Simulation summary

Crystal & Symmetry & System & Method & Remark & Result \\
\hline
Ta2MoOs & Fm-3m & +1.5% biaxial strain in the (111) plane & HSE & - & density of electronic states g(E) within roughly 0.2 eV on either side of the Fermi level 0.150 states/eV per atom \\
tetragonal CoNi$_2$In$_3$ & P4/mmm & - & WC & - & density of electronic states g(E) within roughly 0.2 eV on either side of the Fermi level 0.600 states/eV per atom; electron spin polarization in an energy window around E$_F$ -12.98 %; maximum atom-resolved spin moment 0.680 μB \\
B2 TiRu & Pm-3m & -1.5% uniaxial strain along [111] & HSEsol & - & density of electronic states g(E) within roughly 0.2 eV on either side of the Fermi level 0.159 states/eV per atom; average band velocity magnitude at E$_F$ 9.192 10⁵ m/s; energy relative to the unstrained structure 3.406 meV/atom; uniaxial stress (+ tensile, − compressive) -4.894 GPa \\
Ag3Al5 & Pmmm & on the lattice of Ag3Sn5 & vdW-DF3-opt2 & - & density of electronic states g(E) within roughly 0.2 eV on either side of the Fermi level 0.453 states/eV per atom \\
LiGe2 & R-3m & +3% uniaxial strain along [0001] & HSE & - & density of electronic states g(E) within roughly 0.2 eV on either side of the Fermi level 0.262 states/eV per atom; average band velocity magnitude at E$_F$ 8.529 10⁵ m/s \\
tetragonal LaAuGa$_6$ & P4/mmm & +3% isotropic strain within the (001) plane & MS2 & - & density of electronic states g(E) within roughly 0.2 eV on either side of the Fermi level 0.281 states/eV per atom \\
tetragonal UFeGa$_5$ & P4/mmm & +1% uniaxial strain parallel to [110] & r²SCAN & doubtful & density of electronic states g(E) within roughly 0.2 eV on either side of the Fermi level 0.521 states/eV per atom; electron spin polarization in an energy window around E$_F$ 8.84 %; maximum atom-resolved spin moment 2.115 μB \\
monoclinic NbW$_2$S$_6$ & Cm & - & MS2 & doubtful: the average over energy may be far from the value at the Fermi level itself, and can even change the other way & density of electronic states g(E) within roughly 0.2 eV on either side of the Fermi level 0.316 states/eV per atom \\
NaCl-type CrC & - & -1% isotropic strain within the (001) plane & r²SCAN & - & density of electronic states g(E) within roughly 0.2 eV on either side of the Fermi level 0.437 states/eV per atom; average band velocity magnitude at E$_F$ 2.802 10⁵ m/s \\
Ti3CoS6 & R-3 & - & GFN1-xTB (tight binding) & doubtful: it relaxed to a cell whose proportions differ from the given one's by over 8% & density of electronic states g(E) within roughly 0.2 eV on either side of the Fermi level 1.899 states/eV per atom \\
orthorhombic Co$_2$Te & Cmcm & - & rVV10 & - & density of electronic states g(E) within roughly 0.2 eV on either side of the Fermi level 0.749 states/eV per atom; electron spin polarization in an energy window around E$_F$ 25.59 %; maximum atom-resolved spin moment 1.328 μB \\
tetragonal Cu$_4$Si & I4/m & +0.5% uniaxial strain parallel to [110] & GGA-PBEsol & - & density of electronic states g(E) within roughly 0.2 eV on either side of the Fermi level 0.259 states/eV per atom; energy relative to the unstrained structure 0.139 meV/atom; uniaxial stress (+ tensile, − compressive) 0.724 GPa \\
tetragonal NbGe$_2$ & I4/mmm & - & GGA-PBEsol & - & density of electronic states g(E) within roughly 0.2 eV on either side of the Fermi level 0.307 states/eV per atom; average band velocity magnitude at E$_F$ 6.935 10⁵ m/s \\
cubic Bi$_3$AlO & Pm$\bar{3}$m & - & AM05 & - & density of electronic states g(E) within roughly 0.2 eV on either side of the Fermi level 0.639 states/eV per atom \\
trigonal Ir$_2$Ni & P$\bar{3}$m1 & - & HSE & - & density of electronic states g(E) within roughly 0.2 eV on either side of the Fermi level 0.714 states/eV per atom; average band velocity magnitude at E$_F$ 6.291 10⁵ m/s \\
TiNbC2 & P4/mmm & - & LDA & - & density of electronic states g(E) within roughly 0.2 eV on either side of the Fermi level 0.315 states/eV per atom; average band velocity magnitude at E$_F$ 6.457 10⁵ m/s \\
tetragonal NpIr$_2$Si$_2$ & P4/nmm & +1.5% uniaxial strain parallel to [001] & r2SCAN+SOC & not the ground state & density of electronic states g(E) within roughly 0.2 eV on either side of the Fermi level 0.620 states/eV per atom; maximum atom-resolved spin moment 3.321 μB; largest orbital moment magnitude on any atom 2.290 μB \\
tetragonal Ir$_2$PtGa$_3$ & P4/mmm & - & MS-PBEl & doubtful: the cell isn't fully relaxed & density of electronic states g(E) within roughly 0.2 eV on either side of the Fermi level 0.498 states/eV per atom \\
monoclinic Sr$_2$RuAgZn$_6$ & C2/m & - & r2SCAN+SOC & - & density of electronic states g(E) within roughly 0.2 eV on either side of the Fermi level 0.404 states/eV per atom \\
rhombohedral VGaSe$_2$ & R$\bar{3}$m & - & HSE & - & density of electronic states g(E) within roughly 0.2 eV on either side of the Fermi level 0.320 states/eV per atom; average band velocity magnitude at E$_F$ 7.333 10⁵ m/s \\
tetragonal PtZn$_8$ & I4/mmm & +2% isotropic strain within the (001) plane & r²SCAN & - & density of electronic states g(E) within roughly 0.2 eV on either side of the Fermi level 0.243 states/eV per atom; average in-plane normal stress (+ tensile, − compressive) 2.174 GPa \\
tetragonal YAu$_4$Hg$_2$ & I4/mmm & - & MN12-L & - & density of electronic states g(E) within roughly 0.2 eV on either side of the Fermi level 0.396 states/eV per atom \\
Ca2Cd3Cu2 & C2/m & - & r²SCAN & - & density of electronic states g(E) within roughly 0.2 eV on either side of the Fermi level 0.451 states/eV per atom \\
hexagonal SnTe$_2$ & P6$_3$mc & - & r2SCAN+rVV10 & - & density of electronic states g(E) within roughly 0.2 eV on either side of the Fermi level 0.347 states/eV per atom \\
hexagonal ZrRuP & - & +0.5% isotropic strain within the (11$\bar{2}$0) plane & r²SCAN & doubtful: the average over energy may be far from the value at the Fermi level itself, and can even change the other way & density of electronic states g(E) within roughly 0.2 eV on either side of the Fermi level 0.609 states/eV per atom \\
rhombohedral Pd$_6$Se & R$\bar{3}$m & +2% uniaxial strain parallel to [1$\bar{1}$00] & GGA-PBEsol & doubtful: the average over energy may be far from the value at the Fermi level itself, and can even change the other way & density of electronic states g(E) within roughly 0.2 eV on either side of the Fermi level 0.807 states/eV per atom \\
NiAs-type IrSn & - & - & BEEF-vdW & - & density of electronic states g(E) within roughly 0.2 eV on either side of the Fermi level 0.412 states/eV per atom; average band velocity magnitude at E$_F$ 7.378 10⁵ m/s \\
tetragonal LaCoGe & P4/nmm & -1.5% isotropic strain within the (001) plane & r²SCAN & doubtful: it relaxed to a cell whose proportions differ from the given one's by over 8% & density of electronic states g(E) within roughly 0.2 eV on either side of the Fermi level 0.756 states/eV per atom; electron spin polarization in an energy window around E$_F$ -24.06 %; maximum atom-resolved spin moment 1.270 μB; orbital magnetic moment of the most magnetic element 0.055 μB; energy relative to the unstrained structure 3.409 meV/atom; average in-plane normal stress (+ tensile, − compressive) -1.099 GPa \\
tetragonal Ti$_4$TaAl$_5$ & P4/mmm & -1.6% isotropic strain within the (001) plane & SCAN+rVV10 & - & density of electronic states g(E) within roughly 0.2 eV on either side of the Fermi level 0.675 states/eV per atom \\
rhombohedral Sr$_2$CoGe & R3m & +2% strain along the [0001] axis, no transverse cell relaxation & HSE & - & density of electronic states g(E) within roughly 0.2 eV on either side of the Fermi level 0.789 states/eV per atom \\
hexagonal SiTe$_2$ & P6$_3$/mmc & - & HSE & doubtful & density of electronic states g(E) within roughly 0.2 eV on either side of the Fermi level 0.506 states/eV per atom \\
monoclinic Pt$_2$Ni$_3$B$_2$ & C2/m & at 1.5 GPa & LDA & - & density of electronic states g(E) within roughly 0.2 eV on either side of the Fermi level 0.481 states/eV per atom \\